Simulation summary

compound & space group & system & functional & remark & result \\
\hline
WIrNi$_4$ & F$\bar{4}$3m, No. 216 & - & SG4 & - & mean density of states in a window of roughly ±0.4 eV centred on E$_F$ 1.056 states/eV per atom \\
Mg$_2$Zr$_4$In$_9$Pb & P1, No. 1 & far configuration & GGA-PBEsol & - & mean density of states in a window of roughly ±0.4 eV centred on E$_F$ 0.491 states/eV per atom; pair binding energy (negative = bound) -0.069 eV \\
L12 ScIr3 & Pm-3m & - & r²SCAN+SOC & - & mean density of states in a window of roughly ±0.4 eV centred on E$_F$ 0.871 states/eV per atom \\
CaSeO4 & I41/a & - & HSE06@PBE & - & computed maximum gap around the Fermi energy 5.653 eV; computed energy gap between occupied and unoccupied states 5.653 eV \\
Y3Sc2InN6 & P2/m & neutral Sc-on-Y antisite (site 2 of 2), 24-atom cell, from the pure elements & BEEF-vdW & - & E$_{form}$ -0.30 eV \\
Cd$_5$Zn$_2$S$_6$Se & R3m, No. 160 & neutral cadmium monovacancy (V$_{\mathrm{Cd}}$) (site 2 of 5), 42-atom supercell & GGA-PBEsol & doubtful: the moment doesn't fit the electron count, so bands are partly filled on this k-mesh & total magnetic moment per cell 0.630 Bohr magnetons; largest atomic spin magnetic moment 0.096 Bohr magnetons \\
SrAg$_2$GaSi & I4mm, No. 107 & - & SOGGA & - & E$_f$ -0.34 eV/atom \\
Sc3GaAl2N6 & P-3m1 & neutral Ga-on-Sc antisite (site 2 of 2), 48-atom cell, from the pure elements & HSE & doubtful: it includes the strain energy of another functional's geometry & E$_{form}$ 4.04 eV \\
Ca$_3$Ir$_2$Si$_4$ & C2/m, No. 12 & neutral iridium interstitial (Ir$_{\mathrm{i}}$), 27-atom supercell & DFT-LDA & - & mean density of states in a window of roughly ±0.4 eV centred on E$_F$ 0.379 states/eV per atom \\
WAl5 & P6322 & Nb substituting for W, 1 in 6 & GGA-PBEsol & - & mean density of states in a window of roughly ±0.4 eV centred on E$_F$ 0.192 states/eV per atom \\
CrAsTe & Pca21 & (100) surface, 12.6 Å film & HSE & - & total magnetic moment per atom 1.00 μB per atom \\
Hf$_5$Ti$_2$C$_7$ & C2/m, No. 12 & silicon substituting for carbon (Si$_{\mathrm{C}}$) (site 2 of 4), substituted fraction x = 1/21 & SG4 & doubtful: it includes the strain energy of another functional's geometry & ΔE$_{sub}$ 3.08 eV \\